Simulation summary

Calculations on CoCuLi2F6 (space group P21/c, No. 14) with r²SCAN+U yield a calculated lowest direct bandgap of 1.59 eV. Calculations on TbHS (space group P-6m2, No. 187) with DFT (r2SCAN) yield a volume per atom of 15.3 Å3/atom. With r²SCAN+rVV10, we obtain for ordered Ba0.5Sr0.5Sb2 (space group Pm, No. 6) a principal EFG component Vzz at the Ba site of 2.82 ×10²¹ V/m², a (Vxx − Vyy)/Vzz at the Ba site of 0.38, a magnitude of e²qQ/h at the Ba site of 16.1 MHz, a highest ν_NQR(Ba) of 8.24 MHz, a principal EFG component Vzz at the Sr site of 1.83 ×10²¹ V/m² and a (Vxx − Vyy)/Vzz at the Sr site of 0.13. With r²SCAN+U, we obtain for Pu3HgCs2O12 (space group P-1, No. 2) a principal EFG component Vzz at the Cs site of -6.59 ×10²¹ V/m², a (Vxx − Vyy)/Vzz at the Cs site of 0.30, a magnitude of e²qQ/h at the Cs site of 0.546 MHz and a highest ν_NQR(Cs) of 0.116 MHz. With r²SCAN+rVV10 shifted to the HSE06 gap, we obtain for ZnCaBaAs2 (space group Cmc21, No. 36) a long-wavelength limit of the optical refractive index n∞ of 3.08, an electronic dielectric constant of 9.51, a n(589 nm) of 3.69, a birefringence in the long-wavelength limit of 0.081, a Δn(589 nm) of 0.323 and a lowest photon energy with direct absorption coefficient α_dir ≥ 1 μm⁻¹ of 1.32 eV. Calculations on Pr5O10Te2Br3 (space group C2/m, No. 12) with r²SCAN shifted to the HSE06 gap yield a principal refractive index at 589 nm (axis inclined 25° to c) of 2.00, a refractive index at 589 nm for light polarized along b of 2.06 and a refractive index at 589 nm in a direction 22° from the a axis of 2.09. Calculations on BiAu2Pd3 (space group P-3m1, No. 164) with DFT (r2SCAN) yield a CIELAB lightness of 79, an a* coordinate in CIELAB color space of -3, a b* of 1 and a CIELAB chroma C* of 3. Calculations on Rh5NiFe4 (space group P4/mmm, No. 123) with DFT (r2SCAN) yield a formation energy from the elements of -0.18 eV per atom. Calculations on NpCoTlS3 (space group Cmcm, No. 63) with DFT (r2SCAN) yield an avg. Bader charge (Tl) of 0.67 e, an avg. Bader charge (Co) of 0.65 e, an avg. Bader charge (Np) of 1.94 e and an avg. Bader charge (S) of -1.09 e. Calculations on PuBa2CsO5 (space group Immm, No. 71) with DFT (r2SCAN) yield an electron band mass of 22.00 mₑ. With DFT (r2SCAN), we obtain for Ga5Ir6Ni (space group Immm, No. 71) a Ni 3d PDOS per atom integrated over occupied states of 8.7, an occupied Ni 3d band center relative to the Fermi level of -2.46 eV, an Ir 5d PDOS per atom integrated over occupied states of 8.1, an occupied Ir 5d band center relative to the Fermi level of -3.57 eV, a Ga 4s PDOS per atom integrated over occupied states of 1.0 and an occupied Ga 4s band center relative to the Fermi level of -8.73 eV. With DFT (r2SCAN), we obtain for IrRh3V12 (space group Pmmm, No. 47) a CIELAB lightness of 85, an a* coordinate in CIELAB color space of 1, a b* of 3 and a CIELAB chroma C* of 4.